{"compound": "triclinic AsCl2Br", "space_group": "P1", "method": "PET-OMat-S+D3(BJ) (machine-learned potential)", "formation energy [eV per atom]": -0.87}
{"compound": "tetragonal Li2ZnGeSe4", "space_group": "I-42m", "method": "r2SCAN", "formation energy [eV per atom]": -0.89}